DFT results

PET-OMat-S (machine-learned potential) run on V₃Ir₂ (P4/mmm) finished: ΔEf = -0.40 eV/atom
r²SCAN+rVV10 run on La₂MnAlO₆ (R-3) finished: ΔEf = -3.34 eV/atom
PET-MAD-S 1.6 (machine-learned potential) run on PbMgS2 (P3m1) finished: ΔEf = -1.03 eV/atom
AM05 run on PbGeAs₂O₈ (C2/m) (remark: doubtful: it includes the strain energy of another functional's geometry) finished: ΔEf = -1.25 eV/atom